Simulation summary

crystal & symmetry & system & theory & remark & result \\
\hline
cubic In$_2$O$_3$ & - & In-site Nb, indium site of C2 point symmetry, charge q = +2, scattering from mobile carriers omitted & r²SCAN + T-matrix and Boltzmann transport & this method missed its lab check on dopants that give free carriers; the defect's scattering is probably a little low & lattice thermal conductivity at 300 K (1e17 defects/cm³) 13.4 W/(m K); lattice thermal conductivity at 300 K (1e18 defects/cm³) 13.4 W/(m K); lattice thermal conductivity at 300 K (1e19 defects/cm³) 13.3 W/(m K); lattice thermal conductivity at 300 K (1e20 defects/cm³) 12.3 W/(m K); lattice thermal conductivity at 300 K (1e21 defects/cm³) 8.78 W/(m K) \\
the reaction Ir(acac)(CO)2* → Ir(CO)2* + acac* on Ir(211) & - & acac: acetylacetonate & RPBE//rev-vdW-DF2 & the barrier may be too low, as DFT didn't follow the whole path; the top lies below the separated reactants or products & activation barrier from the adsorbed reactant -0.08 eV; energy of the transition state relative to the gas-phase reactant -2.05 eV \\
Y⁺ production in the gas phase through e⁻ + YCl → Y⁺ + Cl + 2e⁻ & - & - & CCSD(T)//ωB97X-D3(BJ) & not checked against measurements; a ground state's spin is unsure & thermochemical threshold energy at 0 K 11.41 eV \\
Mg3Au & P63cm & r2SCAN structure & r²SCAN + SOC + Boltzmann transport with a constant relaxation time & the same calculation in r2SCAN missed its lab check on Hall coefficients for a constant mean free path; a component's sign depends on the scattering that is assumed; may not be converged & ordinary weak-field Hall coefficient at 295 K (negative if electron-like) (field along a) 0.728 ×10⁻¹⁰ m³/C; ordinary weak-field Hall coefficient at 295 K (negative if electron-like) (field along c) 1.87 ×10⁻¹⁰ m³/C; ordinary weak-field Hall coefficient at 295 K (negative if electron-like) (averaged over directions) 1.11 ×10⁻¹⁰ m³/C \\
amorphous In-Ga-Zn oxide (In:Ga:Zn = 4:2:3) & - & O atom (bonded to 4 In; 3.99 Å from the defect) at an O vacancy holding one H (charge +1; as H on metal; the missing O was bonded to 3 In and 1 Zn; nearest metals In at 2.1 Å, In at 2.3 Å, Zn at 2.3 Å, In at 2.4 Å and Zn at 3.2 Å) & LAK on r²SCAN geometries & such values missed their lab check; a learned potential made the glass & quadrupole coupling C_Q of ¹⁷O -3.19 MHz \\
4H-SiC (P63mc) with Al on 1.56% of the C sites (7.6×10²⁰ cm⁻³) & - & periodic array of neutral dopants, site beside 4 Si (hexagonal), at the undoped r2SCAN lattice, site symmetry 3m, no spin-orbit coupling & TASK on r²SCAN geometries & not checked against measurements; another form is close in energy, and other methods may prefer it & shift on doping of the lowest level into which the valence band edge splits (majority spin) -0.130 eV; spectral weight of the lowest level into which the valence band edge splits (majority spin) 82 %; shift on doping of the second-lowest level into which the valence band edge splits (majority spin) 1.174 eV; spectral weight of the second-lowest level into which the valence band edge splits (majority spin) 14 % \\
free-standing HfO$_2$ slab (parent phase: polar orthorhombic Pca21, orientation: (110), cation layers: 4) & - & polar axis ∥ c, adsorbate-free & LDA on r²SCAN+rVV10 geometries & not checked against measurements & surface energy (mean of both faces) 1.8 J/m2; energy relative to the bulk monoclinic (P21/c) phase 1070.1 meV per cation; energy of the crystal that it was cut from relative to the bulk monoclinic (P21/c) phase 48.6 meV per cation; magnitude of the difference between its faces' vacuum levels 0.00 eV \\
layered hexagonal (held flat) AlN with Ca on 25% of the cation sites and Hf on 25% of the cation sites & - & stress-free, one quasi-random Al24Ca12Hf12N48 cell & PBEsol & not checked against measurements & lattice constant a 3.583 Å; lattice constant c 4.463 Å \\
outward diffusive transport of O at the mixed Al–Sc termination of Al$_3$Sc(111) & - & O areal density 1.1 nm⁻², from the energetically preferred site 2.15–4.3 Å below the surface to that in the top 2.15 Å & RPBE + harmonic transition-state theory on rescaled rev-vdW-DF2 geometries and vibrations & not checked against measurements & log10 of the rate constant in s⁻¹ (200 °C) 11.2; log10 of the rate constant in s⁻¹ (300 °C) 11.5; log10 of the rate constant in s⁻¹ (400 °C) 11.7 \\
polar Pca2₁ HfO$_2$ containing In on 6.25% of cation sites together with compensating O-site vacancies on 1.56% of O sites & - & (111) epitaxial film, +2% biaxial strain, alloy modeled by one Hf$_{30}$In$_2$O$_{63}$ SQS & PBEsol & not checked against measurements & lattice constant a 5.284 Å; lattice constant b 5.069 Å; lattice constant c 5.086 Å \\
hexagonal CW & - & r²SCAN geometry & PBEsol + Boltzmann transport with a constant mean free path & the same calculation in r2SCAN missed its lab check & ordinary weak-field Hall coefficient at 295 K (negative if electron-like) (field along a) 7.61 ×10⁻¹⁰ m³/C; ordinary weak-field Hall coefficient at 295 K (negative if electron-like) (field along c) 11.8 ×10⁻¹⁰ m³/C; ordinary weak-field Hall coefficient at 295 K (negative if electron-like) (averaged over directions) 9.01 ×10⁻¹⁰ m³/C \\
OZn & - & pair made of Zn-site Cu and O-site N, charge +2, spin 1, about Cs symmetry, nucleus: Cu with 2 O at 1.85 Å and 1 N at 1.87 Å, part of the defect, 1.87 Å from the atom with the most spin & DD-PBE0 on HSE06 geometries & transition-metal guests' couplings missed their lab check; much of the isotropic part may be the PAW potential's error; the orbital term is left out, and may be large & isotropic ⁶³Cu hyperfine coupling a -240 MHz \\
layered hexagonal (held flat) AlN with Sc on 33.3% of the cation sites, with the dopants confined to every second basal plane & - & stress-free, Al32Sc16N48 cell & r²SCAN+rVV10 & not checked against measurements & energy relative to the wurtzite phase 101.8 meV per formula unit \\
neutral H atom interacting with a neutral Nb atom in vacuum & - & lowest-lying electronic state obtained & scalar-relativistic r²SCAN & - & energy of the next electron configuration found above the lowest (0.35 Å apart) 0.61 eV; energy of the next electron configuration found above the lowest (0.4 Å apart) 0.07 eV; energy of the next electron configuration found above the lowest (0.45 Å apart) 0.68 eV; energy of the next electron configuration found above the lowest (0.5 Å apart) 0.96 eV; energy of the next electron configuration found above the lowest (0.8 Å apart) 0.95 eV; energy of the next electron configuration found above the lowest (0.9 Å apart) 0.83 eV \\
an intermediate of the gas-phase ligand exchange IrCl3 + Al(CH3)3 → Ir(CH3)Cl2 + Al(CH3)2Cl & - & triplet, with both the old and the new bonds, off the path & ωB97X-D3(BJ) & - & Al-Cl distance (bond that the reaction forms) 2.26 Å; Al-Cl Mayer bond order (bond that the reaction forms) 0.71 \\
clean buckled-dimer Si(100)-p(2×2) & - & reaction AlMe2(OiPr) → AlMe(OiPr)* + Me* (dissociative adsorption), surface cell area 1.18 nm² & r²SCAN+rVV10 & this method missed its lab check on barriers; no saddle was found; the barrier from the intact adsorbed state is unknown & activation barrier (from the start of the path) 0.00 eV \\